crystal; symmetry; functional; volume per atom [Å3/atom]
Hf2CrMn; Fm-3m; HSE; 17.2